DFT results

crystal	space group	functional	computed smallest direct gap [eV]
In3Ga4P6As	R3m, No. 160	DFT (r2SCAN)	1.061